Relaxed structures from a DFT study of these cases:
- solid Sm(C4H14NSi2)3(thf)2 (C4H14NSi2 has SMILES C[SiH](C)[N-][SiH](C)C); molecular crystal
- gaseous Sm(C4H14NSi2)3(thf)2 (C4H14NSi2 has SMILES C[SiH](C)[N-][SiH](C)C)

They can include metastable forms, forms that only their symmetry keeps from distorting, and reference structures, such as a clean host or a free molecule. Many lattices were held, and may come from another functional.

The crystal (SmSi6C20H58N3O2), relaxed in rev-vdW-DF2 with the lattice free:
{"group": "P2_1/c", "cell": {"a": 13.006, "b": 16.266, "c": 16.463, "beta": 90.69}, "sites": [["C", "4e", 0.0016, 0.1181, 0.6978], ["C", "4e", 0.0125, 0.0215, 0.8073], ["C", "4e", 0.0622, 0.1074, 0.4506], ["C", "4e", 0.0831, 0.147, 0.758], ["C", "4e", 0.0962, 0.1624, 0.0701], ["C", "4e", 0.1152, 0.0658, 0.7982], ["C", "4e", 0.1466, 0.674, 0.2404], ["C", "4e", 0.1578, 0.5491, 0.4979], ["C", "4e", 0.1709, 0.7344, 0.9611], ["C", "4e", 0.2183, 0.0124, 0.5556], ["C", "4e", 0.2942, 0.241, 0.3934], ["C", "4e", 0.3021, 0.214, 0.1412], ["C", "4e", 0.3507, 0.7287, 0.1678], ["C", "4e", 0.3584, 0.0445, 0.9933], ["C", "4e", 0.3816, 0.7086, 0.4053], ["C", "4e", 0.3977, 0.083, 0.7368], ["C", "4e", 0.4037, 0.5072, 0.2632], ["C", "4e", 0.4484, 0.1241, 0.4717], ["C", "4e", 0.4892, 0.011, 0.1992], ["C", "4e", 0.4949, 0.5987, 0.7959], ["H", "4e", 0.0012, 0.5844, 0.0117], ["H", "4e", 0.0177, 0.5456, 0.301], ["H", "4e", 0.0256, 0.5367, 0.6352], ["H", "4e", 0.029, 0.1212, 0.0715], ["H", "4e", 0.0319, 0.1181, 0.3886], ["H", "4e", 0.0361, 0.0913, 0.6428], ["H", "4e", 0.0493, 0.1892, 0.803], ["H", "4e", 0.0559, 0.6644, 0.8201], ["H", "4e", 0.0682, 0.2259, 0.0783], ["H", "4e", 0.0714, 0.6917, 0.2651], ["H", "4e", 0.0862, 0.1675, 0.4754], ["H", "4e", 0.1073, 0.0038, 0.9843], ["H", "4e", 0.1117, 0.5961, 0.529], ["H", "4e", 0.1196, 0.6816, 0.9712], ["H", "4e", 0.1257, 0.7175, 0.4298], ["H", "4e", 0.129, 0.1587, 0.0086], ["H", "4e", 0.1307, 0.5472, 0.9146], ["H", "4e", 0.1328, 0.6388, 0.1839], ["H", "4e", 0.1451, 0.1496, 0.232], ["H", "4e", 0.1469, 0.1789, 0.7282], ["H", "4e", 0.1551, 0.074, 0.8569], ["H", "4e", 0.1574, 0.5174, 0.0913], ["H", "4e", 0.1661, 0.0308, 0.7576], ["H", "4e", 0.1736, 0.6797, 0.6594], ["H", "4e", 0.183, 0.5758, 0.4398], ["H", "4e", 0.1843, 0.6324, 0.2846], ["H", "4e", 0.194, 0.741, 0.5211], ["H", "4e", 0.2383, 0.0709, 0.5859], ["H", "4e", 0.2398, 0.2471, 0.8429], ["H", "4e", 0.252, 0.2471, 0.4509], ["H", "4e", 0.2704, 0.2231, 0.6367], ["H", "4e", 0.2867, 0.5276, 0.0567], ["H", "4e", 0.3162, 0.0951, 0.9631], ["H", "4e", 0.329, 0.5921, 0.5878], ["H", "4e", 0.332, 0.6886, 0.1156], ["H", "4e", 0.3341, 0.6308, 0.9425], ["H", "4e", 0.3379, 0.0946, 0.6905], ["H", "4e", 0.3437, 0.5243, 0.3066], ["H", "4e", 0.347, 0.2029, 0.0858], ["H", "4e", 0.3496, 0.6534, 0.3752], ["H", "4e", 0.3544, 0.2111, 0.893], ["H", "4e", 0.3554, 0.2122, 0.1937], ["H", "4e", 0.3824, 0.1229, 0.7895], ["H", "4e", 0.3871, 0.0032, 0.9456], ["H", "4e", 0.3963, 0.7191, 0.645], ["H", "4e", 0.3981, 0.5484, 0.2102], ["H", "4e", 0.3986, 0.692, 0.4691], ["H", "4e", 0.4002, 0.6934, 0.2101], ["H", "4e", 0.4078, 0.1268, 0.5301], ["H", "4e", 0.4144, 0.1356, 0.3073], ["H", "4e", 0.4255, 0.0714, 0.0251], ["H", "4e", 0.4539, 0.0722, 0.1984], ["H", "4e", 0.4549, 0.7235, 0.3757], ["H", "4e", 0.4661, 0.6613, 0.7851], ["H", "4e", 0.4873, 0.5154, 0.6374], ["H", "4e", 0.4889, 0.584, 0.861], ["H", "4e", 0.4895, 0.0648, 0.469], ["H", "4e", 0.4937, 0.6736, 0.0282], ["N", "4e", 0.2363, 0.0353, 0.1492], ["N", "4e", 0.2552, 0.6729, 0.8027], ["N", "4e", 0.2659, 0.0579, 0.3801], ["O", "4e", 0.0533, 0.5526, 0.7593], ["O", "4e", 0.4269, 0.5417, 0.7513], ["Si", "4e", 0.1733, 0.0333, 0.4482], ["Si", "4e", 0.1954, 0.1356, 0.1506], ["Si", "4e", 0.2312, 0.7338, 0.72], ["Si", "4e", 0.2712, 0.5155, 0.5625], ["Si", "4e", 0.2859, 0.7037, 0.8998], ["Si", "4e", 0.354, 0.1358, 0.3849], ["Sm", "4e", 0.2415, 0.5328, 0.7738]]}

A free molecule (20 C, 58 H, 3 N, 2 O, 6 Si and 1 Sm atoms), relaxed in rev-vdW-DF2:
90
pbc="F F F"
H -0.043 -3.345 0.563
H -0.035 -3.399 2.361
H -3.059 -1.268 1.292
H -2.352 -1 2.918
H -0.331 3.222 -1.016
H -0.592 2.774 -2.739
H 1.838 0.444 -2.998
H 2.735 1.168 -1.625
H -2.414 -3.986 0.491
H -1.828 -5.008 1.837
H -2.512 -3.329 3.499
H -3.879 -3.284 2.356
H 1.095 4.553 -2.958
H 1.941 3.996 -1.483
H 3.229 2.876 -3.268
H 1.741 2.53 -4.185
H -0.926 -4.544 -1.432
H -0.191 -4.511 -3.051
H -1.945 -4.283 -2.872
H -0.72 -0.374 -4.012
H -1.819 -1.691 -4.486
H -0.058 -1.886 -4.692
H 2.412 -3.861 0.332
H 1.926 -4.73 -1.15
H 3.628 -4.269 -0.901
H 2.652 -1.6 -4.02
H 2.158 -3.305 -3.916
H 3.825 -2.839 -3.511
H 0.882 2.782 3.795
H 2.018 4.121 3.475
H 2.626 2.562 4.084
H 3.991 2.553 0.008
H 3.984 3.966 1.095
H 4.598 2.397 1.669
H 2.202 -1.76 4.444
H 0.784 -0.719 4.131
H 2.32 0.003 4.659
H 4.58 -1.784 2.486
H 4.779 -0.027 2.687
H 4.594 -0.72 1.053
H -4.244 0.591 2.444
H -4.706 2.188 1.818
H -4 2.048 3.442
H -0.909 4.035 1.377
H -2.006 4.156 2.773
H -2.652 4.319 1.122
H -4.175 -0.945 -0.953
H -5.133 0.163 -1.963
H -5.143 0.347 -0.192
H -2.933 3.767 -1.554
H -4.388 3.324 -0.633
H -4.33 3.039 -2.386
H -1.867 -1.621 -1.494
H 3.237 -1.296 -1.029
H 1.13 3.206 0.793
H 1.757 -1.77 1.494
H -1.224 1.278 2.628
H -2.272 0.908 -2.42
N 0.679 -1.698 -1.422
N 1.729 0.756 1.436
N -1.961 1.174 0.163
O -1.059 -1.797 1.485
O 0.687 1.534 -1.647
C -0.651 -3.202 1.466
C -2.405 -1.694 2.067
C 0.157 2.865 -1.932
C 1.946 1.343 -2.375
C -1.96 -3.971 1.495
C -2.797 -3.118 2.456
C 1.37 3.668 -2.367
C 2.163 2.629 -3.172
C -0.968 -4.052 -2.416
C -0.838 -1.469 -4.034
C 2.586 -3.94 -0.753
C 2.771 -2.525 -3.433
C 1.885 3.028 3.412
C 3.824 2.876 1.048
C 1.879 -0.789 4.032
C 4.261 -0.802 2.099
C -3.949 1.651 2.415
C -1.916 3.78 1.74
C -4.507 0.101 -1.058
C -3.731 3.013 -1.462
Si -0.706 -2.185 -2.297
Si 2.276 -2.294 -1.623
Si 2.092 2.415 1.642
Si 2.396 -0.6 2.229
Si -2.226 1.921 1.684
Si -3.035 1.278 -1.173
Sm 0.026 -0.056 0.106

A free molecule (20 C, 58 H, 3 N, 2 O, 6 Si and 1 Sm atoms), relaxed in rev-vdW-DF2:
90
pbc="F F F"
H 0.779 -0.555 3.213
H 2.572 -0.434 3.12
H 1.081 2.797 1.643
H 2.716 2.306 1.093
H -3.124 -0.917 -0.467
H -2.995 -2.309 -1.601
H -0.675 -1.218 -3.641
H -0.956 0.507 -3.247
H 0.622 1.662 4.256
H 2.101 1.029 5.039
H 3.536 2.105 3.354
H 2.313 3.368 3.651
H -4.701 -0.922 -2.723
H -3.837 0.577 -2.271
H -2.971 0.185 -4.539
H -2.94 -1.576 -4.278
H 4.217 -0.786 1.022
H 4.936 -2.13 0.106
H 4.414 -2.391 1.788
H 1.387 -4.536 -0.362
H 2.628 -4.762 0.901
H 3.116 -4.531 -0.795
H 4.432 0.097 -2.226
H 4.855 -1.625 -2.405
H 4.485 -0.648 -3.846
H 1.031 -3.173 -3.561
H 2.705 -3.68 -3.262
H 2.322 -2.704 -4.702
H -1.16 4.93 0.205
H -1.289 3.726 1.516
H -2.756 4.305 0.694
H -2.314 2.49 -3.123
H -3.443 3.463 -2.141
H -1.898 4.159 -2.677
H 2.614 4.913 -1.502
H 1.785 4.559 0.035
H 0.867 5.197 -1.347
H 2.093 3.341 -4.007
H 0.334 3.562 -3.838
H 1.018 1.924 -4.036
H -0.972 -0.531 4.802
H -2.583 -1.268 4.675
H -2.429 0.45 5.103
H -4.106 0.74 1.238
H -4.362 1.179 2.944
H -4.527 -0.519 2.431
H 0.452 -3.274 3.078
H -0.649 -4.66 2.883
H -1.086 -3.328 3.98
H -3.302 -4.416 1.502
H -3.892 -2.879 0.819
H -3.758 -3.079 2.581
H 1.493 -2.047 1.382
H 1.601 -0.182 -3.318
H -2.378 1.482 -0.198
H 2.582 1.941 -1.406
H -1.415 1.45 2.491
H -0.861 -3.169 0.304
N 1.829 -1.394 -1.026
N 0.022 1.992 -0.923
N -1.34 -0.984 1.587
O 1.49 0.764 1.785
O -1.526 -0.829 -1.77
C 1.625 0.136 3.101
C 1.948 2.157 1.867
C -2.908 -1.211 -1.502
C -1.384 -0.505 -3.195
C 1.647 1.3 4.075
C 2.461 2.339 3.293
C -3.708 -0.477 -2.563
C -2.793 -0.599 -3.79
C 4.162 -1.873 0.847
C 2.387 -4.22 -0.029
C 4.208 -0.821 -2.792
C 2.082 -2.85 -3.636
C -1.699 4.029 0.54
C -2.378 3.234 -2.314
C 1.685 4.515 -1.06
C 1.179 2.907 -3.568
C -2.007 -0.35 4.472
C -3.947 0.406 2.275
C -0.608 -3.566 3.016
C -3.276 -3.319 1.618
Si 2.445 -2.359 0.237
Si 2.385 -1.274 -2.64
Si -1.55 2.638 -0.723
Si 1.349 2.765 -1.694
Si -2.118 0.117 2.642
Si -1.493 -2.691 1.597
Sm 0.123 -0.167 -0.059
